* zincblende indium phosphide [F-43m, No. 216], lithium incorporated on the indium sublattice: r2SCAN+rVV10 r_min(Li–P), charge state q = -2 2.39 Å, Li off-site displacement, q = -2 0.11 Å